Compound & Symmetry & Case & Theory & Remark & Result \\
\hline
amorphous Ga-Zn oxide (Ga:Zn = 1:2) & - & O atom (bonded to 1 Ga and 3 Zn; 3.34 Å from the defect) at interstitial H (charge -1; as a hydroxyl; nearest metals Zn at 2.2 Å, Zn at 2.4 Å, Zn at 2.4 Å, Zn at 2.5 Å and Zn at 2.6 Å) & r²SCAN & such values missed their lab check; a learned potential made the glass; metals trap two of the electrons, and in HSE06 such forms are almost never as stable as charge +1; includes a lasting rearrangement of the glass & ¹⁷O QCC (C_Q) -2.50 MHz; quadrupolar asymmetry parameter η$_Q$ 0.43 \\
amorphous phase of In-Ga-Zn-O with 1:3:2 cation stoichiometry & - & O atom (bonded to 1 In, 1 Ga and 1 Zn; 2.22 Å from the defect) at interstitial H (charge -1; as a hydroxyl; nearest metals Ga at 2.4 Å, Ga at 2.7 Å, Ga at 2.7 Å, Zn at 2.7 Å and Zn at 2.7 Å) & LAK on r2SCAN geometries & such values missed their lab check; a learned potential made the glass; metals trap two of the electrons, and in HSE06 such forms are almost never as stable as charge +1; includes a lasting rearrangement of the glass; the sign means little, as η is near 1 & ¹⁷O QCC (C_Q) -3.48 MHz \\
CdMg$_3$Te$_4$ & No. 215 & Si$_\text{Te}$ center, ordered alloy, elemental reference states for all atomic chemical potentials & HSE06 & not checked against measurements & formation energy at the VBM for charge state -2 7.94 eV \\
a-GaZnO (Ga:Zn = 5:1) & - & O atom (bonded to 2 Ga; 2.38 Å from the defect) at interstitial H (charge -1; as a hydroxyl; nearest metals Zn at 2.5 Å, Ga at 2.5 Å, Zn at 2.6 Å, Ga at 2.8 Å and Ga at 3.0 Å) & r²SCAN & such values missed their lab check; a learned potential made the glass; metals trap two of the electrons & ¹⁷O QCC (C_Q) 5.65 MHz; quadrupolar asymmetry parameter η$_Q$ 0.62 \\
vitreous Zr$_2$Al$_2$O$_7$ & - & reaction Zr-O + H2 → Zr-H + H-O of one molecule with one Zr-O bond, one typical site with d(Zr–O) = 2.16 Å, CN(attacked Zr) = 6 O, CN(leaving O) = 1 Al + 2 Zr, angles at O = 117° and 125° to this bond & r2SCAN+rVV10 & not checked against measurements; a learned potential made the glass; the search is unsure in glasses with a metal & insertion energy of the intact molecule from the gas phase to a site beside the bond in the empty glass 0.85 eV \\
gaseous AuF & - & name: gold monofluoride & binary-encounter-Bethe (BEB) theory on G0W0 levels//ωB97X-D3(BJ) & not checked against measurements & total electron ionization cross section at 12 eV 0.154 Å²; total electron ionization cross section at 15 eV 1.09 Å²; total electron ionization cross section at 20 eV 2.87 Å²; total electron ionization cross section at 30 eV 5.19 Å²; total electron ionization cross section at 50 eV 7.20 Å²; total electron ionization cross section at 70 eV 7.80 Å² \\
CH$_3$-precovered (7.4 nm⁻²), Al-terminated RuAl(100) with adsorbed H$_2$ & - & in-plane cell area 1.07 nm² & rev-vdW-DF2 & this method missed its lab check on clean surfaces; a stray imaginary mode, so a lower structure may lie near & E$_{ad}$ (negative = bound) -0.05 eV; adsorption energy relative to that on the clean surface (positive = destabilized) 0.00 eV \\
amorphous Si$_3$N$_4$ terminated with 4.3 F and 4.3 NH per nm² & - & C atom (bonded to 3 H and Al; one of 2 alike) of intact adsorbed AlMe2Cl, 0.86 nm⁻² coverage & r2SCAN on r2SCAN+rVV10 geometries & one small patch, and a learned potential made the glass; the surface is metastable, as it has a lower form & ground-state Bader charge of C -0.72 e; Bader charge on C in the core-hole state, including the charge of the hole -1.36 e; Bader electron gain ΔN of the adsorbate in response to core ionization (overestimates the transferred charge) 0.07; difference between the highest and lowest initial-state C 1s shifts of like atoms 0.16 eV \\